{"formula": "Ge", "sg": "Fd-3m", "case": "P replacing Ge at the coherent twin interface with (111) twin plane, charge state +1, relative to its bulk site", "xc": "HSE06 on r²SCAN geometries (VASP)", "remark": "not checked against measurements", "E_seg (hexagonal stacking, 1.2 Å from the fault midplane) [eV]": -0.016, "relative energy of the site with local cubic stacking at a distance of 2.1 Å from the middle of the fault [eV]": -0.019}